First-principles data

monoclinic Bi3La4Te (P2/c, #13), +1% biaxial strain in the (100) plane / DFT (PBEsol) / density of states within about 0.4 eV of the Fermi level 0.369 states/eV per atom / energy relative to the unstrained cell 1.542 meV/atom / mean in-plane stress, positive in tension 0.704 GPa
monoclinic Ge3Ni5Pt3Si5 (Cm, #8) / r²SCAN+rVV10 / density of states within about 0.4 eV of the Fermi level 0.301 states/eV per atom
monoclinic Ge2N2SSc8Se3 (C2/m, #12) / DFT (PBEsol) / density of states within about 0.4 eV of the Fermi level 0.344 states/eV per atom
trigonal Al3As3B5N5 (P3m1, #156) / SCAN+rVV10 / density of states within about 0.4 eV of the Fermi level 0.277 states/eV per atom
monoclinic Cu2Hf5Pt2Zr3 (Cm, #8), at 4.5 GPa / r2SCAN meta-GGA / density of states within about 0.4 eV of the Fermi level 0.615 states/eV per atom
hexagonal N4Ti3Y (P63/mmc, #194) / DFT (PBEsol) / density of states within about 0.4 eV of the Fermi level 0.365 states/eV per atom / shear modulus (Hill average) 175.1 GPa / Young's modulus (Hill average) 428.5 GPa / elastic constant C11 472.5 GPa / elastic constant C12 131.7 GPa / elastic constant C13 156.0 GPa
orthorhombic U3O8 (triuranium octoxide) (Cmmm, #65) / MS1 (remark: doubtful) / density of states within about 0.4 eV of the Fermi level 0.395 states/eV per atom / spin polarisation near the Fermi level 95.32 %
monoclinic La8P2SSeTe4 (C2/m, #12) / BEEF-vdW / density of states within about 0.4 eV of the Fermi level 0.569 states/eV per atom
cubic Au3Cr (Pm-3m, #221), spins parallel / DFT-LDA / density of states within about 0.4 eV of the Fermi level 0.523 states/eV per atom / spin polarisation near the Fermi level 13.95 % / largest spin moment on one atom 3.602 μB
monoclinic Mn3YZn9 (C2/m, #12) / HSE06 hybrid DFT (remark: not the ground state) / density of states within about 0.4 eV of the Fermi level 0.351 states/eV per atom / spin polarisation near the Fermi level -8.80 % / largest spin moment on one atom 4.027 μB
rhombohedral AsP3Sc8Te4 (R-3m, #166), on the lattice of Sc8AsP3Se4 / r2SCAN meta-GGA / density of states within about 0.4 eV of the Fermi level 0.375 states/eV per atom
Zr4Te5S3 (Cm) / r²SCAN+rVV10 (remark: doubtful: the average over energy may be far from the value at the Fermi level itself, and can even change the other way) / density of states within about 0.4 eV of the Fermi level 0.179 states/eV per atom
orthorhombic Mn6SiV5 (Cmmm, #65) / BEEF-vdW (remark: doubtful) / density of states within about 0.4 eV of the Fermi level 0.661 states/eV per atom / spin polarisation near the Fermi level -36.76 % / largest spin moment on one atom 1.043 μB
trigonal Ge4Ni7Pd (P-3m1, #164) / r2SCAN meta-GGA / density of states within about 0.4 eV of the Fermi level 0.517 states/eV per atom
orthorhombic ZnGeAs2 (zinc germanium arsenide) (Ama2, #40) / DFT (PBEsol) / density of states within about 0.4 eV of the Fermi level 0.120 states/eV per atom / energy relative to the I-42d order 33.09 meV/atom
In7AlP8 (Pmm2) / OFR2 (remark: doubtful: the cells may differ in a second way, such as a distortion that only some of them made, so their differences needn't come from the stated change) / density of states within about 0.4 eV of the Fermi level 0.327 states/eV per atom